Computed values

optB86b-vdW predicts that IrAsTe [#31] has a shear modulus (Hill average) of 76.58 GPa, a Young's modulus (Hill average) of 193.5 GPa, a Poisson's ratio (Hill average) of 0.264, a longitudinal speed of sound in a polycrystal of 4.778 km/s, a transverse speed of sound in a polycrystal of 2.707 km/s and an elastic Debye temperature of 325.3 K.

LAK gives Ag2ZnSnS3Se [#8] a calculated smallest direct gap of 0.810 eV.

HSE06 hybrid DFT predicts that GaAl4N2Sb3 [#119] (remark: doubtful: it relaxed to a cell whose proportions differ from the given one's by over 8%; without LO-TO splitting) has a highest zone-center phonon of 478 cm⁻¹.

DFT-LDA gives Sr2TeCl2 [#164] a calculated band gap of 2.8 eV.

r2SCAN meta-GGA predicts that chalcopyrite CuInTe2 (remark: without LO-TO splitting) has a highest zone-center phonon of 170 cm⁻¹.

HSE06 hybrid DFT predicts that LaYCN2O2 [#156] (at 5 GPa) has a change in volume of -3.908 %.

r2SCAN+rVV10 predicts that CuBi2CrO6 (copper bismuth chromium oxide) [#12] has a formation energy of -1.4 eV per atom.

HSE06 hybrid DFT predicts that Ca2Zn4S2TeSe3 [#5] has a calculated band gap of 2.3 eV.